First-principles data

compound, space group, system, theory, remark, result
4H-silicon carbide, "P6_3mc, #186", "Si-site Ga paired with C-site O, most stable geometry for each charge state", DD-r2SCAN, not checked against measurements, lowest principal value of the force dipole tensor at defect charge q = 0 (positive when it dilates the crystal) 2.9 eV; middle principal value of the elastic dipole tensor P_ij at q = 0 (positive = expands the crystal) 4.3 eV; largest principal value of the elastic dipole tensor in charge state 0 (positive for lattice expansion) 15.8 eV
cubic gallium arsenide, -, "As on the Ga site paired with As-site Se, most stable geometry for each charge state", HSE06, -, "algebraically smallest eigenvalue of P_ij, the elastic dipole tensor, in the +1 charge state with E_F at the valence-band edge (positive if the crystal expands) 0.6 eV; P_2 (principal elastic dipole components ordered P_1 ≤ P_2 ≤ P_3, positive = expansive), q = +1, E_F = E_VBM 0.6 eV; largest elastic dipole eigenvalue at charge +1, Fermi energy at the valence-band maximum (positive if the lattice expands) 14.4 eV"
monoclinic hafnium oxide, "P2_1/c, #14", "Hf-site Ti paired with Li at an interstitial site, most stable geometry for each charge state", r²SCAN, the supercell may bias an open shell's anisotropy; not checked against measurements, "algebraically smallest eigenvalue of P_ij, the elastic dipole tensor, in the -1 charge state with E_F at the valence-band edge (positive if the crystal expands) -1.6 eV; P_2 (principal elastic dipole components ordered P_1 ≤ P_2 ≤ P_3, positive = expansive), q = -1, E_F = E_VBM 0.6 eV; largest elastic dipole eigenvalue at charge -1, Fermi energy at the valence-band maximum (positive if the lattice expands) 10.3 eV"